Pna21 ZnCl2(010) on F-43m BN(110); r2SCAN+rVV10 with HSE06 band edges; valence band offset of ZnCl2 with respect to BN -0.57 eV; conduction band offset of ZnCl2 with respect to BN -0.80 eV
P63mc aluminum nitride (11-20)/Pnnm iron diphosphide (010) junction; r2SCAN+rVV10; work of separation (WoS) 1.95 J/m^2; shortest nearest-neighbor distance across the interface 1.71 Å; interface dipole Δ -1.30 eV